We ran HSE06-D3//r²SCAN+rVV10 on HCl on a-Si3N4 with 4.3 NH2 and 4.3 NH per nm² (not dissociated, surface concentration 0.86E14 cm-2) (remark: not checked against measurements; one small patch, and a learned potential made the glass; the surface is metastable, as it has a lower form; at best metastable, as a reacted form is lower in r2SCAN+rVV10) and found that its ΔE_ads (negative means binding) is -0.27 eV. We ran r²SCAN+rVV10//rev-vdW-DF2 on Ir(MeCp)(chd) adsorbed on Ir(111) precovered with 5.6 CO per nm² (1.61 nm² cell, chd: 1,3-cyclohexadiene) (remark: the same calculation in rev-vdW-DF2 missed its lab check on clean surfaces; includes a transfer of charge that depends on the cell, and is probably overstated) and found that its binding energy to the surface (negative if bound) is -1.19 eV. We ran rev-vdW-DF2//r²SCAN+rVV10 on InMe2Cl adsorbed on α-cristobalite SiO2(101) with 4.9 single silanols per nm² (not dissociated, surface concentration 0.61E14 cm-2) (remark: the same calculation in r2SCAN+rVV10 missed its lab check; counts from the monomer, though the vapour can be largely dimers) and found that its ΔE_ads (negative means binding) is -1.08 eV. When C2H5OH adsorbed on bare Co(0001) (not dissociated, surface concentration 1.19E14 cm-2) is calculated with r²SCAN+rVV10 (remark: this method missed its lab check), the ΔE_ads (negative means binding) is -0.78 eV.